We ran a mean-field microkinetic model on RPBE//rev-vdW-DF2 (worse than guessing on published processes) on thermal ALD of RuAl on Al/Ru-terminated RuAl(110) from Ru(tmm)(CO)3, then Al(CH3)3 (doses: 10 Pa for 2 s then 100 Pa for 10 s, with 5 s purges, tmm: trimethylenemethane) (remark: this model missed its lab check; the model has no sink for the precursor's carbon, so any that stays limits growth; no growth of RuAl, with solid C favoured; that may be false, as this functional puts deposition too far uphill) and found that its net growth per cycle (GPC) of Al at 100 °C is 0.00 atoms/nm², its net growth per cycle (GPC) of Ru at 100 °C is 0.00 atoms/nm², its net growth per cycle (GPC) of Al at 200 °C is 0.00 atoms/nm², its net growth per cycle (GPC) of Ru at 200 °C is 0.00 atoms/nm², its net growth per cycle (GPC) of Al at 300 °C is 0.00 atoms/nm² and its net growth per cycle (GPC) of Ru at 300 °C is 0.00 atoms/nm².

When thermal ALD of CuAl2 on Al/Cu-terminated θ-CuAl2(101) from Cu(hfac)(cod), then Al(CH3)3, then H2 (doses: 10 Pa for 2 s then 100 Pa for 10 s then 100 Pa for 10 s, with 5 s purges, cod: 1,5-cyclooctadiene, hfac: hexafluoroacetylacetonate) is calculated with a mean-field microkinetic model on optB88-vdW//rev-vdW-DF2 (worse than guessing on published processes) (remark: this model missed its lab check; the precursor already loosens a ligand as it lands; the model has no sink for the precursor's carbon, so any that stays limits growth; saturation is unsure, as dense layers rebuild the surface; no growth of CuAl2, with solid AlF3 favoured; that may be false, as this functional puts deposition too far uphill), the net growth per cycle (GPC) of Al at 100 °C is 0.00 atoms/nm² and the net growth per cycle (GPC) of Cu at 100 °C is 0.00 atoms/nm².

We ran a mean-field microkinetic model on rev-vdW-DF2 (worse than guessing on published processes) on thermal ALD of NiAl on Al-terminated NiAl(100) from Ni(dmap)2, then AlH(CH3)2 (doses: 10 Pa for 2 s then 100 Pa for 10 s, with 5 s purges, dmap: 1-dimethylamino-2-propoxide) (remark: this model missed its lab check; growth from the precursor alone may be false; the precursor already loosens a ligand as it lands; the model has no sink for the precursor's carbon, so any that stays limits growth; saturation is unsure, as dense layers rebuild the surface; by-products leave only because the model's crowding weakens their binding; unlimited, CVD-like growth from an endless supply of gas, off the film's composition, with solid C favoured; the co-reactant alone keeps depositing its own metal; not yet steady) and found that its net growth per cycle (GPC) of Al at 300 °C is 520000 atoms/nm², its net growth per cycle (GPC) of Ni at 300 °C is 30000 atoms/nm², its net growth per cycle (GPC) of Al at 400 °C is 1e+06 atoms/nm² and its net growth per cycle (GPC) of Ni at 400 °C is 1800 atoms/nm².

We ran a mean-field microkinetic model on rev-vdW-DF2 (worse than guessing on published processes) on thermal ALD of CuAl on Al/Cu-terminated η2-CuAl(001) (axes b < c < a) from [Cu(Me-amd)]2, then Al(C2H5)3 (doses: 10 Pa for 2 s then 100 Pa for 10 s, with 5 s purges, Me-amd: N,N'-dimethylacetamidinate) (remark: this model missed its lab check; growth from the precursor alone may be false; the precursor already loosens a ligand as it lands; the model has no sink for the precursor's carbon, so any that stays limits growth; growth, with solid C favoured; the amount may depend on the film's assumed reach; the co-reactant alone keeps depositing its own metal) and found that its net growth per cycle (GPC) of Al at 200 °C is 5.1 atoms/nm² and its net growth per cycle (GPC) of Cu at 200 °C is 5.2 atoms/nm².

When thermal ALD of RhAl on Al/Rh-terminated RhAl(110) from Rh(Me-amd)(CO)2, then Al(N(CH3)2)3, then H2 (doses: 10 Pa for 2 s then 100 Pa for 10 s then 100 Pa for 10 s, with 5 s purges, Me-amd: N,N'-dimethylacetamidinate) is calculated with a mean-field microkinetic model on r²SCAN+rVV10//rev-vdW-DF2 (worse than guessing on published processes) (remark: this model missed its lab check; growth from the precursor alone may be false; the precursor already loosens a ligand as it lands; the model has no sink for the precursor's carbon, so any that stays limits growth; unlimited, CVD-like growth from an endless supply of gas, off the film's composition, with solid Al2O3 favoured), the net growth per cycle (GPC) of Al at 100 °C is 0.00 atoms/nm² and the net growth per cycle (GPC) of Rh at 100 °C is 1.2 atoms/nm².

When thermal ALD of Ni2Al3 on Al-terminated Ni2Al3(10-11) from Ni(Me-amd)2, then AlH3(N(CH3)3) (doses: 10 Pa for 2 s then 100 Pa for 10 s, with 5 s purges, Me-amd: N,N'-dimethylacetamidinate) is calculated with a mean-field microkinetic model on rev-vdW-DF2 (worse than guessing on published processes) (remark: this model missed its lab check; growth from the precursor alone may be false; the precursor already loosens a ligand as it lands; the model has no sink for the precursor's carbon, so any that stays limits growth; saturation is unsure, as dense layers rebuild the surface; by-products leave only because the model's crowding weakens their binding; unlimited, CVD-like growth from an endless supply of gas, off the film's composition, with solid C favoured; the co-reactant alone keeps depositing its own metal), the net growth per cycle (GPC) of Al at 400 °C is 0.00 atoms/nm² and the net growth per cycle (GPC) of Ni at 400 °C is 46000 atoms/nm².

When thermal ALD of ZrAl3 on Al-terminated D023-ZrAl3(110) from Zr(CH3O)(MeCp)2(CH3), then Al(CH3)3, then H2 (doses: 10 Pa for 2 s then 100 Pa for 10 s then 100 Pa for 10 s, with 5 s purges) is calculated with a mean-field microkinetic model on rev-vdW-DF2 (worse than guessing on published processes) (remark: this model missed its lab check; the model has no sink for the precursor's carbon, so any that stays limits growth; the cycles deposit an excess of the co-reactant's metal, with solid C favoured; the co-reactant alone keeps depositing its own metal), the net growth per cycle (GPC) of Al at 400 °C is 1.9 atoms/nm² and the net growth per cycle (GPC) of Zr at 400 °C is 0.00 atoms/nm².